Simulation summary

Crystal; Symmetry; Theory; Result
Sc₈B₈N₃Cl; P3m1; r²SCAN, for its lowest face; "surface energy 0.34 J/m2; work function 4.09 eV"
PbSn₇Te₈; Fm3̄m; r²SCAN+rVV10, for its lowest face; surface energy 0.34 J/m2
Ti₃CN; P3₁12; r²SCAN, for its lowest face; "surface energy 1.99 J/m2; work function 3.60 eV"
CsSc₃Zr₄N₈; P3m1; r²SCAN, for its lowest face; surface energy 0.04 J/m2
ordered Rb₀.₅Na₀.₂₅Li₀.₂₅YbI₃; C2/m; r²SCAN+rVV10, for its lowest face; "surface energy 0.08 J/m2; surface ionization energy 3.83 eV"
TaV₂Ge₂C₂; P3̄m1; PBEsol, for its lowest face; "surface energy 1.10 J/m2; work function 5.43 eV"
Li2Ba3B12Se3; P-4m2; r²SCAN, for its lowest face; surface energy 0.19 J/m2
NaBa₂LaPt₂Zn₂C₁₂; P3̄m1; r²SCAN+rVV10, for its lowest face; "surface energy 0.39 J/m2; work function 3.52 eV"
Hf₂ZrPbB₅; P6̄m2; r²SCAN, for its lowest face; "surface energy 0.24 J/m2; work function 4.55 eV"
LiTi2Ta6Nb10C15S6; P-31m; r²SCAN, for its lowest face; "surface energy 0.26 J/m2; work function 4.03 eV"
Na2Ba4C12H7; P-3m1; r²SCAN, for its lowest face; "surface energy 0.26 J/m2; work function 1.49 eV"
silver gallium telluride; P4̄m2; r²SCAN+rVV10, for its lowest face; "surface energy 0.36 J/m2; surface ionization energy 5.20 eV"